Calculated properties

In-Zn-O in the amorphous phase (In:Zn at. ratio 5:1), O atom (bonded to 4 In; 2.79 Å from the defect) at an O vacancy holding one H (charge -1; as H on metal; the missing O was bonded to 4 In; nearest metals In at 2.0 Å, In at 2.2 Å, In at 2.3 Å, In at 2.4 Å and Zn at 3.3 Å); r2SCAN (remark: not checked against measurements; a learned potential made the glass; it may ionize in a larger cell; metals trap two of the electrons, and in HSE06 such forms are almost never as stable as charge +1; without the cell's charged background, about 0.2 eV higher per unit of positive charge; with the core hole its sign may differ); initial-state chemical shift of the O 1s binding energy from its mean in the defect-free film: 0.12 eV; initial-state O 1s core-level binding energy shift relative to the same atom in the defect-free structure: 0.01 eV
a-Ga$_2$O$_3$, O atom (bonded to 3 Ga; 3.32 Å from the defect) at interstitial H (charge -1; as a hydroxyl; nearest metals Ga at 2.4 Å, Ga at 2.5 Å, Ga at 2.8 Å, Ga at 3.0 Å and Ga at 3.0 Å); r2SCAN (remark: not checked against measurements; a learned potential made the glass; metals trap two of the electrons; includes a lasting rearrangement of the glass; without the cell's charged background, about 0.2 eV higher per unit of positive charge; with the core hole its sign may differ); initial-state chemical shift of the O 1s binding energy from its mean in the defect-free film: -0.24 eV; initial-state O 1s core-level binding energy shift relative to the same atom in the defect-free structure: -0.34 eV
In-Ga-Zn oxide (amorphous, 1:3:6 metal atomic ratio), O atom (bonded to 2 Ga and 1 Zn; 2.70 Å from the defect) at an O vacancy holding one H (charge +1; as H on metal; the missing O was bonded to 1 Ga and 3 Zn; nearest metals Zn at 1.6 Å, Ga at 2.3 Å, Zn at 2.5 Å, Ga at 3.0 Å and Zn at 3.2 Å); r2SCAN (remark: not checked against measurements; a learned potential made the glass; without the cell's charged background, about 0.2 eV higher per unit of positive charge; with the core hole its sign may differ); initial-state chemical shift of the O 1s binding energy from its mean in the defect-free film: 0.19 eV; initial-state O 1s core-level binding energy shift relative to the same atom in the defect-free structure: -0.05 eV
amorphous In-Ga-Zn oxide (In:Ga:Zn = 10:1:1), O atom (bonded to 3 In and 1 Zn; 3.23 Å from the defect) at an O vacancy with one H 3.3 Å away (charge -1; as H on metal; the missing O was bonded to 2 Ga and 1 Zn; the metals nearest to the vacant site are Ga at 1.6 Å, In at 2.0 Å, Ga at 2.2 Å, Zn at 3.3 Å and In at 3.7 Å); r2SCAN (remark: not checked against measurements; a learned potential made the glass; it may ionize in a larger cell; metals trap two of the electrons, and in HSE06 such forms are almost never as stable as charge +1; includes a lasting rearrangement of the glass; without the cell's charged background, about 0.2 eV higher per unit of positive charge; with the core hole its sign may differ); initial-state chemical shift of the O 1s binding energy from its mean in the defect-free film: 0.14 eV; initial-state O 1s core-level binding energy shift relative to the same atom in the defect-free structure: 0.04 eV